DFT results

[LAK on r2SCAN geometries] reduced-density amorphous InGaZnO4 (ρ = 5.53 g cm⁻³), In atom (bonded to 5 O; to 6 O without the defect; 3.89 Å from the defect) at an O vacancy holding two H (charge 0; as two H on metals; the missing O was bonded to 1 In, 1 Ga and 1 Zn; nearest metals Zn at 2.6 Å, In at 2.6 Å, Ga at 2.7 Å, Zn at 2.9 Å and Zn at 3.2 Å) (remark: such values missed their lab check, which had only other elements; a learned potential made the glass): C_Q(¹¹⁵In) = 341 MHz
[HSE06 on r2SCAN geometries] amorphous In-Ga-O with In:Ga = 3:1, In atom (bonded to 6 O; to 5 O without the defect; 3.42 Å from the defect) at an O vacancy (charge 0; the missing O was bonded to 3 In and 1 Ga; nearest metals Ga at 1.5 Å, In at 1.8 Å, In at 2.4 Å, In at 3.3 Å and Ga at 3.3 Å) (remark: such values missed their lab check, which had only other elements; a learned potential made the glass; the sign means little, as η is near 1): C_Q(¹¹⁵In) = 207 MHz
[r2SCAN meta-GGA] In2O3 in the amorphous phase, In atom (bonded to 5 O at 2.06 to 2.33 Å), defect-free, quenched sample 1 (remark: such values missed their lab check, which had only other elements; a learned potential made the glass): C_Q(¹¹⁵In) = 102 MHz, η (EFG) = 0.13
[r2SCAN meta-GGA] amorphous In-Ga-Zn oxide (In:Ga:Zn = 10:1:1), In atom (bonded to 6 O at 2.09 to 2.31 Å), defect-free, quenched sample 1 (remark: such values missed their lab check, which had only other elements; a learned potential made the glass; the sign means little, as η is near 1): C_Q(¹¹⁵In) = 59 MHz, η (EFG) = 0.97
[LAK on r2SCAN geometries] amorphous oxide with a metal composition of In:Ga:Zn = 4:2:3, In atom (with a share of the trapped electrons; neighbours O at 2.07, 2.16, 2.19 and 2.23 Å; nearest metal In at 2.94 Å; 2.0 Å from the defect) at an O vacancy (charge 0; the missing O was bonded to 3 In; nearest metals In at 1.6 Å, In at 2.0 Å, In at 2.2 Å, Ga at 3.0 Å and Zn at 3.2 Å) (remark: such values missed their lab check, which had only other elements; a learned potential made the glass; the sign means little, as η is near 1): C_Q(¹¹⁵In) = 89 MHz, η (EFG) = 0.99
[HSE06 on r2SCAN geometries] amorphous oxide with a metal composition of In:Ga:Zn = 3:2:1, In atom (neighbours O at 2.12, 2.15, 2.21 and 2.28 Å; H at 1.73 Å; nearest metal In at 3.28 Å; 1.73 Å from the defect) at interstitial H (charge -1; as H on metal; nearest metals In at 1.7 Å, Zn at 2.8 Å, In at 3.1 Å, Ga at 3.2 Å and Ga at 3.2 Å) (remark: such values missed their lab check, which had only other elements; a learned potential made the glass; usually not the lowest form at this charge; the sign means little, as η is near 1): C_Q(¹¹⁵In) = 496 MHz, η (EFG) = 0.94
[LAK on r2SCAN geometries] amorphous oxide with a metal composition of In:Ga:Zn = 3:1:2, In atom (bonded to 5 O; 3.94 Å from the defect) at interstitial H (charge -1; as H on metal; nearest metals In at 1.8 Å, In at 2.1 Å, Zn at 2.6 Å, Ga at 3.1 Å and In at 3.2 Å) (remark: such values missed their lab check, which had only other elements; a learned potential made the glass; usually not the lowest form at this charge): C_Q(¹¹⁵In) = -206 MHz
[HSE06 on r2SCAN geometries] amorphous oxide with a metal composition of In:Ga:Zn = 5:1:3, In atom (bonded to 5 O; 3.90 Å from the defect) at interstitial H (charge +1; as a hydroxyl; nearest metals Zn at 2.4 Å, In at 2.7 Å, In at 2.9 Å, In at 2.9 Å and In at 2.9 Å) (remark: such values missed their lab check, which had only other elements; a learned potential made the glass; includes a lasting rearrangement of the glass): C_Q(¹¹⁵In) = -321 MHz